{"compound": "hexagonal indium (In)", "space_group": "#194", "system": "substitutional tin (site 2 of 2), 6.25% Sn-doped", "method": "PBE", "a-axis length [angstrom]": 3.397, "lattice parameter c [angstrom]": 11.06, "mean dopant-site bond length (CN = 12) [angstrom]": 3.380, "ΔV_atom/V_atom [%]": 0.252}
{"compound": "rutile titania", "system": "neutral missing titanium atom, 24-atom host supercell", "method": "PBE", "calculated maximum gap around the Fermi energy [eV]": 1.564, "calculated energy of the lowest unoccupied state relative to the highest occupied state [eV]": 0.147, "experiment": "undoped TiO2 (rutile, P42/mnm): band gap = 3.0 eV (bulk)"}
{"compound": "monoclinic H4MgZnO4", "space_group": "#12", "method": "PBE+D3(BJ)", "K0 [GPa]": 57}
{"compound": "rhombohedral YIn2AlO6", "space_group": "#146", "method": "PBEsol", "formation energy referenced to the R3 phases of Y3AlO6 and In3AlO6 [meV/atom]": 13.03}
{"compound": "orthorhombic ordered Ga0.8Al0.2Sb(100)", "space_group": "#44", "system": "4.4 Å thin film", "method": "r2SCAN", "ionisation energy [eV]": 5.1}
{"compound": "monoclinic IrCoSi2(100)", "space_group": "#4", "system": "13.7 Å thin film", "method": "vdW-DF", "vacuum work function [eV]": 4.7}
{"compound": "face-centered cubic lanthanum", "system": "neutral vacancy, 36-atom supercell, referenced to the pure elements", "method": "PBEsol", "formation enthalpy [eV]": 1.5}
{"compound": "tetragonal Ta5As4", "space_group": "#87", "method": "PBE", "remark": "doubtful: it includes the strain energy of another functional's geometry", "E_f [eV atom⁻¹]": -0.5}